Simulation summary

compound & space group & system & functional & remark & result \\
\hline
trigonal Pd3Ti2Te8Se2 & P3m1 & Ti(Pd)^× defect (site 3 of 3), 45-atom cell & r2SCAN+D3(BJ) & - & mean outward NN displacement Δr around the defect 0.042 Å; largest displacement magnitude among host-lattice atoms 0.316 Å \\
Sc3HfAl8 & Cm & neutral Al vacancy (site 2 of 4), 36-atom cell & DFT-r2SCAN & - & mean outward NN displacement Δr around the defect -0.080 Å; largest displacement magnitude among host-lattice atoms 0.089 Å \\
TaW4Mo3 & Pmmm & neutral W vacancy (next to 4 Mo and 4 Ta), 32-atom cell & DFT-r2SCAN & - & mean outward NN displacement Δr around the defect -0.038 Å; largest displacement magnitude among host-lattice atoms 0.063 Å \\
monoclinic Sn2AlHf5 & C2/c & V(Hf)^× defect (15-fold site), 32-atom cell & DFT-r2SCAN & doubtful: the result may have an error that comes from the set-up or the analysis & mean outward NN displacement Δr around the defect 0.003 Å \\
monoclinic Al3GaInP5 & Cm & V(P)^× defect (site 3 of 5), 30-atom cell & DFT-r2SCAN & - & mean outward NN displacement Δr around the defect -0.159 Å; largest displacement magnitude among host-lattice atoms 0.338 Å \\
orthorhombic NbTa2K3O9 & Cmmm & V(K)^× defect (site 1 of 2), 30-atom cell & DFT-r2SCAN & - & mean outward NN displacement Δr around the defect 0.027 Å; largest displacement magnitude among host-lattice atoms 0.031 Å \\
tetragonal Zn2AgPt3 & P4/mmm & Ag(Pt)^× defect (next to 4 Pt and 8 Zn), 24-atom cell & DFT-r2SCAN & - & mean outward NN displacement Δr around the defect 0.037 Å; largest displacement magnitude among host-lattice atoms 0.055 Å \\
hexagonal Bi3Ca5 & P63/mcm & V(Ca)^× defect (3-fold site), 32-atom cell & DFT-r2SCAN & - & mean outward NN displacement Δr around the defect -0.037 Å; largest displacement magnitude among host-lattice atoms 0.267 Å \\
tetragonal BiTi7 & I4/mmm & V(Ti)^× defect (next to 2 Bi and 10 Ti), 32-atom cell & DFT-r2SCAN & - & mean outward NN displacement Δr around the defect 0.018 Å; largest displacement magnitude among host-lattice atoms 0.158 Å \\
trigonal Pt5S5Se3Te2 & P3m1 & S(Pt)^× defect (site 3 of 5), 45-atom cell & r2SCAN+D3(BJ) & - & mean outward NN displacement Δr around the defect 0.087 Å; largest displacement magnitude among host-lattice atoms 0.209 Å \\
triclinic In3Ag7 & P-1 & V(Ag)^× defect (site 4 of 4), 30-atom cell & DFT-r2SCAN & - & mean outward NN displacement Δr around the defect -0.039 Å; largest displacement magnitude among host-lattice atoms 0.131 Å \\
RbNaCuP & P21/m & neutral Cu vacancy, 32-atom cell & DFT-r2SCAN & - & mean outward NN displacement Δr around the defect 0.197 Å; largest displacement magnitude among host-lattice atoms 0.580 Å \\